CuCa₂GaSe₄ (space group I-42m, No. 121) by PET-OMat-S (machine-learned potential) => volume per atom 28.7 Å³/atom
ordered In₀.₇₅Ga₀.₂₅As₀.₅Sb₀.₅ (space group P-4m2, No. 115), (001)-plane biaxial strain: +0.75% by DFT-PBE => (001) out-of-plane strain -0.747 %
W₂MoGe₃Si₃ (space group Cm, No. 8), +1.5% axial strain along [001] at fixed cross-section by DFT-PBEsol => mean nearest-neighbour (NN) spacing 2.631 Å, shortest W nearest-neighbour distance 2.628 Å, first-shell W bond distance (max.) 2.751 Å
ordered NiGe₀.₁₂₅Si₀.₈₇₅ (space group Pm, No. 6), (100)-plane biaxial strain: +3% by GFN1-xTB (tight binding) (remark: doubtful: it relaxed to a cell whose proportions differ from the given one's by over 8%) => total energy per atom referenced to zero strain 4.618 meV/atom, mean in-plane stress σ∥ (positive = tensile) 1.758 GPa
NaYZr₂O₆ (space group Amm2, No. 38), 3 GPa by HSE06@PBE => calculated Eg (direct) 5.388 eV
InGa₅As₆ (space group P31m, No. 157) by RPBE => calculated band gap 0.47 eV
WSeO₆ (space group Pmma, No. 51) by MACE-MPA-0 (machine-learned potential) (remark: doubtful: it relaxed to a cell whose proportions differ from the given one's by over 8%; without LO-TO splitting) => ω_max(Γ) 976 cm⁻¹
LiCaGa (space group P-6m2, No. 187) by DFT-PBEsol => calculated band gap 0.00 eV
ordered TiW₀.₅Mo₀.₅Si₂ (space group Pmm2, No. 25), (001)-plane biaxial strain: -1.5% by DFT-PBEsol => a-axis lattice constant 3.004 Å, b 7.886 Å, lattice parameter c 4.786 Å, D_calc 7.146 g/cm3, mean nearest-neighbour (NN) spacing 2.576 Å, shortest W nearest-neighbour distance 2.576 Å
La₂FeAlO₆ (space group P4/mmm, No. 123) by DFT-r2SCAN => maximum site-projected spin moment 4.128 μ_B
Hg3ZnS2Se2 (space group I4/mmm) by PET-OMAD-S (machine-learned potential) => volume per atom 20.6 Å³/atom
MnRu₁₅Al₄ (space group P4/mmm, No. 123) by DFT-PBE => net magnetization 0.06 Bohr magnetons per atom
YPt₅ (space group P6/mmm, No. 191) by MACE-MPA-0 (machine-learned potential) => volume per atom 18.4 Å³/atom
La2V2O9 (space group C2/m), at 5 GPa by DFT-PBE => volume per atom 13.1 Å³/atom
Sc₂Al₃B₃N₈ (space group Pm, No. 6), 8 GPa by DFT-r2SCAN => reciprocal of the direction-averaged inverse hole effective mass 1.327 m0
Fe₃SSe₂ (space group P6₃/mmc, No. 194) by MACE-MPA-0 (machine-learned potential) (remark: doubtful: it relaxed to a cell whose proportions differ from the given one's by over 8%) => volume per atom 17.5 Å³/atom